Computed values

Within LDA, C₄H₄Cl₂HgN₂O (P2₁/c) (remark: doubtful: the result may have an error that comes from the set-up or the analysis) is found to have a conduction-band effective mass of 2.72 m₀.

Ag2ZnSiTe4 (I-4) was studied in HSE06, where its conduction-band effective mass equals 0.13 m₀.

Within GLLB-SC, YHCl₂ (P6₃/mmc) (+1% [11̄00] uniaxial strain) is found to have a conduction-band effective mass of 1.43 m₀.

Rb2CdPbTe4 (P4/nbm) was studied in MS-B86bl (remark: doubtful: the gap is so narrow that the bands may be inverted), where its conduction-band effective mass equals 0.47 m₀.

C₉H₁₁ClN₂O (P1̄) (external pressure of 0.5 GPa) was studied in HSE06+D3 (remark: doubtful), where its conduction-band effective mass equals 4.74 m₀.

Within LAK, ZnP2 (Pna21) is found to have a conduction-band effective mass of 0.51 m₀.

Within AM05, CuGaBr4 (I-4) is found to have a conduction-band effective mass of 0.54 m₀.

Within r²SCAN+D3(BJ), CdZn₆Se₇ (R3m) (under biaxial strain of -0.75% in the (0001) plane) is found to have a conduction-band effective mass of 0.13 m₀.

Within mBEEF, NaAlSe₂ (I4̄2d) (in the AgAlSe₂ lattice) is found to have a conduction-band effective mass of 0.29 m₀.

Experiment gives unstrained In2O3 (cubic, Ia-3) an electron mass of 0.3 m_e. corundum-type In₂O₃ (+6.75% [11̄00]/[112̄0] shear strain) was studied in BLYP, where its conduction-band effective mass equals 0.11 m₀.

Within optB88-vdW, NaLaTi₂O₆ (R3) (remark: doubtful) is found to have a conduction-band effective mass of 0.85 m₀.

C4H6O2 (P21/c) was studied in r²SCAN+D3(BJ) (remark: doubtful), where its conduction-band effective mass equals 7.85 m₀.

Sr₄Zr₃O₁₀ (I4/mmm) was studied in SCAN, where its conduction-band effective mass equals 0.53 m₀.

WS₂ (P6̄m2) (external pressure of 3 GPa) was studied in r²SCAN+D3(BJ), where its conduction-band effective mass equals 0.57 m₀.

KScTe2 (P63/mmc) was studied in LDA, where its conduction-band effective mass equals 0.54 m₀.

Within MS-PBEl, Cd3ZnSe4 (P-43m) is found to have a conduction-band effective mass of 0.09 m₀.

Within LDA, C₄H₇I₂NS₂ (Cc) (external pressure of 5 GPa) (remark: doubtful) is found to have a conduction-band effective mass of 3.58 m₀.

Within HSE06+D3(BJ), C₂₆H₂₆Br₂N₂O₃ (P1̄) (remark: doubtful: the cell isn't fully relaxed) is found to have a conduction-band effective mass of 6.17 m₀.

Within PBEsol+D3(BJ), SiS₂ (C2/m) (remark: doubtful) is found to have a conduction-band effective mass of 0.38 m₀.

BaPbO₂ (P4/mmm) was studied in GGA-PBEsol, where its conduction-band effective mass equals 0.16 m₀.

Within r²SCAN+D3(BJ), C₇H₆FN₃O₄S₂ (P1) (remark: doubtful) is found to have a conduction-band effective mass of 5.36 m₀.

Within GLLB-SC, a 2D form of ordered HfS₁.₅Se₀.₅ is found to have a conduction-band effective mass of 0.44 m₀.

CdGe₂Br₆ (C2/m) was studied in LDA, where its conduction-band effective mass equals 0.44 m₀.

Within r²SCAN+D3(BJ)-ATM, C₁₈H₁₆N₂O₄ (P1̄) (external pressure of 3 GPa) (remark: doubtful) is found to have a conduction-band effective mass of 2.63 m₀.

Within GLLB-SC, CaMg₅Se₆ (C2/m) (under biaxial strain of +1.6% in the (100) plane) is found to have a conduction-band effective mass of 0.39 m₀.

AgAlS₂ (R3m) was studied in SCAN, where its conduction-band effective mass equals 0.21 m₀.

Within r²SCAN+D3(BJ), MgSnO3 (P4mm) is found to have a conduction-band effective mass of 0.25 m₀.

MoSeTe (Cm) (-1% biaxial strain in the (100) plane) was studied in rev-vdW-DF2 (remark: doubtful), where its conduction-band effective mass equals 0.52 m₀.

BaSrLaBiO₆ (Cm) was studied in r²SCAN, where its conduction-band effective mass equals 0.50 m₀.

Within r²SCAN, IrN2 (P21/c) (remark: doubtful: the differences between the cells may be largely numerical noise or rounding) is found to have a conduction-band effective mass of 1.48 m₀.

Within EV93, Y₂O₂Te (I4/mmm) is found to have a conduction-band effective mass of 1.70 m₀.

Be₂Cd₃SSe₄ (I4̄m2) was studied in mBJ, where its conduction-band effective mass equals 0.22 m₀.